Calculated properties

Q: What does r2SCAN+D3(BJ) give for C12H16Cl4N2O6Pt (P-1) (remark: without LO-TO splitting)?
A: The ω_max(Γ) is 3662 cm⁻¹.